Simulation summary

compound, symmetry, system, method, remark, result
KCaIrH6, F-43m, -, LDA, -, shear modulus (Hill average) 22.77 GPa; Young's modulus (Hill average) 58.45 GPa; elastic constant C11 79.41 GPa; elastic constant C12 27.68 GPa; elastic constant C44 20.92 GPa
BN, Fmm2, +4.5% shear strain between [001] and [100], r2SCAN+rVV10, -, lowest optical phonon at the zone centre (negative if imaginary) 766.9 cm⁻¹
trigonal AlPSiS, P3m1, -, rev-vdW-DF2, -, energy of formation -0.58 eV/atom
trigonal In2Al4P5As, P3m1, -, PBEsol, without LO-TO splitting, top optical phonon 459 cm-1